{"formula": "fluorite-type AuAl2", "case": "+1.5% strain applied along the [001] axis", "xc": "PET-OMat-S (machine-learned potential)", "lowest optical phonon at the zone centre (negative if imaginary) [cm⁻¹]": 204.9}
{"formula": "rutile SnO2", "sg": "P42/mnm", "case": "+2.4% biaxial strain in the (110) plane", "xc": "PET-MAD-S 1.6 (machine-learned potential)", "lowest optical phonon at the zone centre (negative if imaginary) [cm⁻¹]": 133.5}
{"formula": "TiPdSn", "sg": "F-43m", "case": "lattice fixed to that of HfPdSn", "xc": "PBEsol", "lowest optical phonon at the zone centre (negative if imaginary) [cm⁻¹]": 169.0, "birefringence (extraordinary less ordinary index)": 0.000}
{"formula": "WMo3O12", "sg": "Pm", "case": "(001)-plane biaxial strain: +1.2%", "xc": "r2SCAN+rVV10", "lowest optical phonon at the zone centre (negative if imaginary) [cm⁻¹]": 49.74}
{"formula": "CdZnCl4", "sg": "I-4", "xc": "PBEsol", "lowest optical phonon at the zone centre (negative if imaginary) [cm⁻¹]": 50.32}
{"formula": "ferroelectric LiNbO3", "case": "(0001)-plane biaxial strain: +3%", "xc": "PET-MAD-S 1.6 (machine-learned potential)", "lowest optical phonon at the zone centre (negative if imaginary) [cm⁻¹]": 137.1}
{"formula": "MgSiP2", "sg": "P3m1", "xc": "r²SCAN", "lowest optical phonon at the zone centre (negative if imaginary) [cm⁻¹]": 86.40}
{"formula": "Cd2AsBr", "sg": "R3m", "xc": "LDA", "lowest optical phonon at the zone centre (negative if imaginary) [cm⁻¹]": 28.75}